Calculated properties

HSE gives Cs2CuVS4 (Fddd) a theoretical band gap of 2.29 eV.

r²SCAN predicts that Co3Mn (R-3m) has a crystal density of 8.32 g/cm3, a cohesive energy of 4.42 eV per atom and a D(E_F) of 0.571 per eV per atom.